Q: What does r²SCAN+rVV10 give for Cu₃SeAt in Cm?
A: The avg. Bader vol. (Cu) is 13.3 Å3, the avg. Bader vol. (Se) is 25.1 Å3 and the avg. Bader vol. (At) is 39.6 Å3.

Task: estimate the r2SCAN result for Li₆NdB₃O₉ in P2₁/c.
Answer: avg. Bader vol. (Li) 3.1 Å3, avg. Bader vol. (Nd) 15.8 Å3, avg. Bader vol. (B) 1.7 Å3 and avg. Bader vol. (O) 17.3 Å3